## ScPdCu (space group I4mm)
DFT (PBEsol) results
remark: without LO-TO splitting
highest zone-center phonon: 245 cm⁻¹